{"compound": "Sr2RhPd4Sn3", "space_group": "P-4m2", "method": "r²SCAN", "V_zz at the Sr nucleus [×10²¹ V/m²]": 1.47, "EFG asymmetry (Sr)": 0.68, "magnitude of e²qQ/h at the Sr site [MHz]": 10.8, "frequency of the uppermost Sr NQR line [MHz]": 1.73, "V_zz at the Rh nucleus [×10²¹ V/m²]": -1.74, "EFG asymmetry (Rh)": 0.00}
{"compound": "CaNiPdO4", "space_group": "Imma", "method": "r2SCAN+U", "V_zz at the Ca nucleus [×10²¹ V/m²]": -2.21, "EFG asymmetry (Ca)": 0.10, "magnitude of e²qQ/h at the Ca site [MHz]": 2.18, "frequency of the uppermost Ca NQR line [MHz]": 0.466, "V_zz at the Ni nucleus [×10²¹ V/m²]": 6.73, "EFG asymmetry (Ni)": 0.09}
{"compound": "Fr2MnTiS4", "space_group": "Fddd", "method": "r2SCAN+rVV10", "V_zz at the Fr nucleus [×10²¹ V/m²]": 14.0, "EFG asymmetry (Fr)": 0.66, "V_zz at the Mn nucleus [×10²¹ V/m²]": -3.85, "EFG asymmetry (Mn)": 0.23, "magnitude of e²qQ/h at the Mn site [MHz]": 30.7, "frequency of the uppermost Mn NQR line [MHz]": 9.13}
{"compound": "La3Ag2Sn4", "space_group": "C2/m", "method": "r²SCAN", "V_zz at the Ag nucleus [×10²¹ V/m²]": 10.3, "EFG asymmetry (Ag)": 0.20}
{"compound": "Er2Mg", "space_group": "I4/mmm", "method": "r²SCAN", "V_zz at the Mg nucleus [×10²¹ V/m²]": -0.31, "EFG asymmetry (Mg)": 0.00, "magnitude of e²qQ/h at the Mg site [MHz]": 1.47, "frequency of the uppermost Mg NQR line [MHz]": 0.442}
{"compound": "C17H15BrO4", "space_group": "Pc", "method": "r2SCAN+rVV10", "V_zz at the Br nucleus [×10²¹ V/m²]": 76.3, "EFG asymmetry (Br)": 0.11, "magnitude of e²qQ/h at the Br site [MHz]": 569, "frequency of the uppermost Br NQR line [MHz]": 285}
{"compound": "KVO3", "space_group": "Pbcm", "method": "r²SCAN", "V_zz at the K nucleus [×10²¹ V/m²]": -2.01, "EFG asymmetry (K)": 0.92, "magnitude of e²qQ/h at the K site [MHz]": 2.94, "frequency of the uppermost K NQR line [MHz]": 1.67, "V_zz at the V nucleus [×10²¹ V/m²]": 4.17, "EFG asymmetry (V)": 0.92}
{"compound": "CoMnTeO6", "space_group": "P42nm", "method": "r2SCAN+U", "V_zz at the Co nucleus [×10²¹ V/m²]": -11.5, "EFG asymmetry (Co)": 0.19, "magnitude of e²qQ/h at the Co site [MHz]": 117, "frequency of the uppermost Co NQR line [MHz]": 25.0, "V_zz at the Mn nucleus [×10²¹ V/m²]": -0.76, "EFG asymmetry (Mn)": 0.26}
{"compound": "AlOF", "space_group": "P41212", "method": "r²SCAN", "V_zz at the Al nucleus [×10²¹ V/m²]": 3.05, "EFG asymmetry (Al)": 0.97, "magnitude of e²qQ/h at the Al site [MHz]": 10.8, "frequency of the uppermost Al NQR line [MHz]": 2.88, "V_zz at the O nucleus [×10²¹ V/m²]": -5.55, "EFG asymmetry (O)": 0.18}
{"compound": "SrZn2F7", "space_group": "Cmmm", "method": "r²SCAN", "V_zz at the Zn nucleus [×10²¹ V/m²]": 0.68, "EFG asymmetry (Zn)": 0.33, "magnitude of e²qQ/h at the Zn site [MHz]": 2.01, "frequency of the uppermost Zn NQR line [MHz]": 0.589}
{"compound": "LaPd2As2", "space_group": "P4/nmm", "method": "r²SCAN", "V_zz at the La nucleus [×10²¹ V/m²]": -1.40, "EFG asymmetry (La)": 0.00, "magnitude of e²qQ/h at the La site [MHz]": 6.98, "frequency of the uppermost La NQR line [MHz]": 1.49}
{"compound": "Ca2VO3(AsO4)", "space_group": "Cm", "method": "r²SCAN", "V_zz at the Ca nucleus [×10²¹ V/m²]": 2.40, "EFG asymmetry (Ca)": 0.69, "magnitude of e²qQ/h at the Ca site [MHz]": 2.36, "frequency of the uppermost Ca NQR line [MHz]": 0.481, "V_zz at the V nucleus [×10²¹ V/m²]": 4.69, "EFG asymmetry (V)": 0.31}
{"compound": "La7CoCl12", "space_group": "R-3", "method": "r2SCAN+rVV10", "V_zz at the Co nucleus [×10²¹ V/m²]": 0.37, "EFG asymmetry (Co)": 0.00, "magnitude of e²qQ/h at the Co site [MHz]": 3.73, "frequency of the uppermost Co NQR line [MHz]": 0.798}
{"compound": "YZrNi2P2", "space_group": "P63/mmc", "method": "r²SCAN", "V_zz at the Y nucleus [×10²¹ V/m²]": -0.04, "EFG asymmetry (Y)": 0.00, "V_zz at the Zr nucleus [×10²¹ V/m²]": 3.26, "EFG asymmetry (Zr)": 0.00, "magnitude of e²qQ/h at the Zr site [MHz]": 13.9, "frequency of the uppermost Zr NQR line [MHz]": 4.16}
{"compound": "Ba3NiSn4", "space_group": "Pmmn", "method": "r²SCAN", "V_zz at the Ni nucleus [×10²¹ V/m²]": 2.57, "EFG asymmetry (Ni)": 0.78, "magnitude of e²qQ/h at the Ni site [MHz]": 10.1, "frequency of the uppermost Ni NQR line [MHz]": 5.53}
{"compound": "CsLiPbF6", "space_group": "P312", "method": "r²SCAN", "V_zz at the Cs nucleus [×10²¹ V/m²]": -9.07, "EFG asymmetry (Cs)": 0.00, "magnitude of e²qQ/h at the Cs site [MHz]": 0.753, "frequency of the uppermost Cs NQR line [MHz]": 0.161, "V_zz at the Li nucleus [×10²¹ V/m²]": -0.048, "EFG asymmetry (Li)": 0.00}